compound & symmetry & system & method & result \\
\hline
IrGe$_{13}$Si$_{17}$P & No. 6 & - & DFT (r2SCAN) & plasma frequency 1.23 eV; rms Fermi velocity 3.94 ×10⁵ m/s; resistivity times mean free path 142 ×10⁻¹⁶ Ω m²; lowest plasma frequency 0.11 eV; highest plasma frequency 1.97 eV; resistivity times mean free path along best axis 60.5 ×10⁻¹⁶ Ω m² \\
W$_{2}$O$_{5}$ & No. 65 & - & r²SCAN+U & resistivity times mean free path along worst axis 646 ×10⁻¹⁶ Ω m²; spin polarisation of current 100 % \\
Ca$_{4}$Au$_{3}$Ga & No. 25 & - & DFT (r2SCAN) & nearest neighbours (Au–Ga) 2.74 Å; nearest neighbours (Au–Au) 2.88 Å; nearest neighbours (Ca–Au) 3.06 Å \\
La$_{10}$Sn$_{3}$P$_{3}$ & No. 189 & - & DFT (r2SCAN) & resistivity times mean free path along worst axis 58.5 ×10⁻¹⁶ Ω m² \\
ordered AgGa$_{0.75}$Al$_{0.25}$ & No. 12 & - & DFT (r2SCAN) & reflectance (450 nm) 80 %; reflectance (550 nm) 80 %; reflectance (633 nm) 79 %; reflectance (650 nm) 79 % \\
Sr$_{2}$PtGa$_{3}$ & No. 194 & - & DFT (r2SCAN) & interband ε2 (0.5 eV) 64; interband ε2 (0.75 eV) 34; interband ε2 (1 eV) 30; interband ε2 (1.25 eV) 26; interband ε2 (1.5 eV) 25; interband ε2 (2 eV) 16 \\
Na$_{4}$MgU$_{3}$N$_{8}$ & No. 166 & - & DFT (r2SCAN) & distance to the next valence band 0.00 eV \\
RaPb$_{2}$P$_{2}$ & No. 166 & - & r²SCAN+rVV10 & mean electron mass 0.17 electron masses \\
YNi$_{4}$Au & No. 216 & - & DFT (r2SCAN) & site moments (Y) -0.07 μB; site moments (Ni) 0.42 μB \\
Rb$_{4}$BeAs$_{2}$ & No. 166 & - & r²SCAN+rVV10 & calculated band gap 1.1 eV \\
AgMnOTe & P4/nmm & - & DFT (r2SCAN) & plasma frequency 3.63 eV; rms Fermi velocity 6.74 ×10⁵ m/s; resistivity times mean free path 27.3 ×10⁻¹⁶ Ω m²; lowest plasma frequency 0.11 eV; highest plasma frequency 4.44 eV; resistivity times mean free path along best axis 18.2 ×10⁻¹⁶ Ω m² \\
BiTiGeO6 & P-31c & - & DFT (r2SCAN) & states at the Fermi level per eV per atom of its element (Bi 6s) 0.55; states at the Fermi level per eV per atom of its element (Bi 6p) 0.020; states at the Fermi level per eV per atom of its element (Ti 3d) 0.15; states at the Fermi level per eV per atom of its element (Ge 4s) 0.007; states at the Fermi level per eV per atom of its element (Ge 4p) 0.030; states at the Fermi level per eV per atom of its element (O 2p) 0.28 \\
Ag$_{2}$ZrCl$_{6}$ & No. 148 & - & r²SCAN+rVV10 & nearest neighbours (Zr–Cl) 2.48 Å; nearest neighbours (Ag–Cl) 2.59 Å \\
ScAsTe & P4/nmm & - & DFT (r2SCAN) & absorption of a small sphere in water (400 to 700 nm) 15 μm²/μm³; absorption of a small sphere in water (700 to 1350 nm) 7.4 μm²/μm³ \\
GdMg & No. 123 & 155Gd Mössbauer parameters & DFT (r2SCAN) & isomer shift against a source in SmPd3 (Gd) 0.28 mm/s; quadrupole coupling (Gd) 1.03 mm/s; field gradient Vzz (Gd) 2.35 ×10²¹ V/m²; field gradient's asymmetry (Gd) 0.00 \\
Sr2YTaO6 & C2/m & - & DFT (r2SCAN) & shear modulus 73.4 GPa; Young's modulus 189 GPa; Poisson ratio 0.29; density 6.36 g/cm³; hydrostatic bulk modulus 149 GPa; universal anisotropy index 0.30 \\